thiophene adsorbed on Ru(0001), with a full layer of H in fcc hollows, coverage 0.99 per nm², intact / r2SCAN+rVV10 / adsorbate net charge from Bader analysis: 0.04 e / work function change upon adsorption: -0.25 eV